Computed values

the reaction Ru(Me-amd)2(CO)2* → Ru(Me-amd)2(CO)* + CO* on Ru(10-15), Me-amd: N,N'-dimethylacetamidinate
functional: rev-vdW-DF2
remark: DFT didn't follow the whole path
Ru-C separation at the saddle point for the dissociating bond: 3.23 angstrom
transition-state imaginary-mode wavenumber with immobile slab atoms, sign dropped: 101 cm⁻¹
net atomic Bader charges summed over the adsorbate in the transition state: -1.13 e
zero-point energy correction to the forward activation energy: -0.02 eV